{"compound": "Cu", "space_group": "Fm-3m", "system": "H_i-O_i defect pair, 108-site supercell, 4.40 Å apart, sharing no host neighbours, H beside 6 Cu, O beside 6 Cu", "method": "RPBE on rescaled r²SCAN geometries", "remark": "not checked against measurements", "Eb (positive if bound) [eV]": 0.008}
{"compound": "K (single atom) / free-standing pristine 1L 1H-MoSe2", "method": "HSE06+rVV10 on r²SCAN+rVV10 geometries", "remark": "the same calculation in r2SCAN+rVV10 missed its lab check", "binding strength at the deepest site, measured from the isolated atom (positive if bound) [eV]": 1.58, "ETS (through-sheet penetration, free atom = 0) [eV]": 6.03}
{"compound": "Pd adatom on free-standing single-layer 1H-MoS2 with a 21.8° tilt boundary of 5- and 7-fold rings containing Mo-Mo bonds", "method": "r²SCAN+rVV10", "remark": "this method missed its lab check", "binding strength at the deepest site, measured from the isolated atom (positive if bound) [eV]": 4.00, "ETS (through-sheet penetration, free atom = 0) [eV]": -1.87, "energy at the most stable site relative to bulk Pd [eV]": 0.43, "transition-state energy for passing through the sheet, relative to bulk Pd [eV]": 2.57, "energy change from an adatom on the pristine sheet to the most stable site [eV]": -1.35, "transition-state energy for passing through the sheet, relative to an adatom on the pristine sheet [eV]": 0.78}
{"compound": "Y adatom on suspended graphene with a V4 vacancy (a C atom plus its three nearest neighbours)", "method": "rev-vdW-DF2 on r²SCAN+rVV10 geometries", "remark": "the same calculation in r2SCAN+rVV10 missed its lab check", "binding strength at the deepest site, measured from the isolated atom (positive if bound) [eV]": 5.18, "ETS (through-sheet penetration, free atom = 0) [eV]": -4.43, "energy change from an adatom on the pristine sheet to the most stable site [eV]": -3.49, "transition-state energy for passing through the sheet, relative to an adatom on the pristine sheet [eV]": -2.73}